Computed values

crystal, system, method, remark, result
melt-quenched amorphous Zr2Al2O7, P-on-Al substitution, hybrid DFT (HSE06), this method missed its lab check; a learned potential made the glass, SD of vertical charge transition level from E_VBM across defect sites (q: 0 → +1) 0.38 eV; SD of vertical charge transition level from E_VBM across defect sites (q: -1 → 0) 0.62 eV
amorphous Si23Ge14Se63, -, r2SCAN+rVV10, a learned potential made the glass; its conductivities tend to be high, glass-limit thermal conductivity at 300 K from Cahill's formula 0.26 W/(m K); Cahill-Pohl minimum thermal conductivity at high temperature 0.26 W/(m K); speed of sound (longitudinal) 2.26 km/s; transverse sound velocity 1.21 km/s
melt-quenched amorphous germanium gallium tin tungsten oxide (Ge0.3Ga0.25Sn0.25W0.2O2.075), -, r2SCAN+rVV10, a learned potential made the glass; this method failed its lab check; its conductivities tend to be low, vibrational thermal conductivity at 100 K in the Allen–Feldman model 0.318 W/(m K); vibrational thermal conductivity at 150 K in the Allen–Feldman model 0.411 W/(m K); vibrational thermal conductivity at 200 K in the Allen–Feldman model 0.473 W/(m K); vibrational thermal conductivity at 250 K in the Allen–Feldman model 0.517 W/(m K); vibrational thermal conductivity at 400 K in the Allen–Feldman model 0.591 W/(m K); vibrational thermal conductivity at 500 K in the Allen–Feldman model 0.617 W/(m K)
"melt-quenched amorphous HfON (38.3 at.% Hf, 32.1 at.% O and 29.6 at.% N)", -, r2SCAN+rVV10, a learned potential made the glass; this method failed its lab check; its conductivities tend to be low, vibrational thermal conductivity at 100 K in the Allen–Feldman model 0.427 W/(m K); vibrational thermal conductivity at 150 K in the Allen–Feldman model 0.577 W/(m K); vibrational thermal conductivity at 200 K in the Allen–Feldman model 0.694 W/(m K); vibrational thermal conductivity at 250 K in the Allen–Feldman model 0.781 W/(m K); vibrational thermal conductivity at 400 K in the Allen–Feldman model 0.924 W/(m K); vibrational thermal conductivity at 500 K in the Allen–Feldman model 0.969 W/(m K)